Calculated properties

Formula & Space group & System & Theory & Remark & Result \\
\hline
CaBi (110) & P4/mmm, tetragonal & 10.5 Å thin film & HSE06 & - & theoretical band gap 0.0 eV \\
MgHfZn & P4/nmm & - & HSEsol+SOC & - & density of states within about 0.2 eV of the Fermi level 0.429 states/eV per atom \\
VTeI & P2_1/m, monoclinic & - & rSCAN & doubtful: it includes the strain energy of another functional's geometry & formation energy -0.7 eV/atom \\
La2Rh3Ge & P63/mmc & neutral Rh vacancy, 36-atom cell, from the pure elements & BEEF-vdW & doubtful: it includes the strain energy of another functional's geometry & formation energy 1.9 eV \\